Computed values

With r²SCAN, we obtain for BaMg2GeSi (space group I4mm, no. 107) a computed band-gap energy of 0.00 eV. With HSE06, we obtain for Na3Fe2Se4 (space group Pnma, no. 62) a computed Eg (direct) of 2.33 eV. With r²SCAN+U, we obtain for Sr2Mn(OH)6 (space group P21/c) a splitting between the top valence band and the next same-spin band of 0.56 eV. Calculations on K2SrAcO4 (space group P2/m) with r²SCAN yield a n(O 2p) per atom summed over filled states of 5.0 and an occupied O 2p band centre relative to EF of -1.27 eV.